Calculated properties

r²SCAN+rVV10 run on Co_6/CH₃–Si(111) (one CH₃ on each top-layer Si atom), lowest form found, unreacted with the surface (remark: this method missed its lab check; may include a change of the surface itself; an atom lies within the surface; the lowest form lies wholly beneath the top layer; a larger cell may hold a lower, longer shape) finished: binding energy per atom relative to isolated adatoms (positive = bound) = 0.89 eV, energy cost of splitting off one atom as an isolated adatom = 2.08 eV, binding energy per atom relative to free atoms (positive = bound) = 4.17 eV, E_frag (4 + 2 atoms, fragments adsorbed) = 2.86 eV, E_frag (3 + 3 atoms, fragments adsorbed) = 3.13 eV